Calculated properties

NiSi64 [R-3m], interstitial Co; r2SCAN, against HSE06's band edges; donor ionization energy: 0.29 eV; acceptor ionisation energy (EA − EV): 0.76 eV; min(ET − EV, EC − ET) for the deepest defect level: 0.29 eV
pre-perovskite PbTiO3 [I4/m], Co on Ti's site; r2SCAN, against HSE06's band edges; donor ionization energy: 2.83 eV; acceptor ionisation energy (EA − EV): 1.13 eV; min(ET − EV, EC − ET) for the deepest defect level: 1.29 eV
ordered MgTe0.25Se0.5S0.25 [P-4m2, No. 115], antimony on the selenium site; r2SCAN+rVV10, against HSE06's band edges; donor ionization energy: 2.36 eV; acceptor ionisation energy (EA − EV): 1.12 eV; min(ET − EV, EC − ET) for the deepest defect level: 1.12 eV; defect-related photoluminescence (PL) peak energy: 1.27 eV; classical capture barrier height in the configuration coordinate diagram: 0.85 eV
TiPtSr2O6 [I4/m, No. 87], copper interstitial; r2SCAN, against HSE06's band edges; donor ionization energy: 0.16 eV; acceptor ionisation energy (EA − EV): 2.42 eV; min(ET − EV, EC − ET) for the deepest defect level: 0.96 eV
ordered ZnSe0.75S0.25 [R3m, No. 160], argon interstitial; r2SCAN, against HSE06's band edges; donor ionization energy: 2.00 eV; min(ET − EV, EC − ET) for the deepest defect level: 0.48 eV
ZrF4 (zirconium tetrafluoride) [P2_1/c, No. 14], sodium interstitial; r2SCAN, against HSE06's band edges; donor ionization energy: 1.44 eV; min(ET − EV, EC − ET) for the deepest defect level: 1.44 eV
AlS (aluminum monosulfide) [R3m, No. 160], fluorine interstitial; r2SCAN+rVV10, against HSE06's band edges; donor ionization energy: 0.30 eV; acceptor ionisation energy (EA − EV): 1.91 eV; min(ET − EV, EC − ET) for the deepest defect level: 0.30 eV
Al2CTe [I-42d, No. 122], silver interstitial; a hydrogen-like model (on r2SCAN's band mass) (remark: a hydrogen-like estimate); donor ionization energy: 0.03 eV; min(ET − EV, EC − ET) for the deepest defect level: 0.03 eV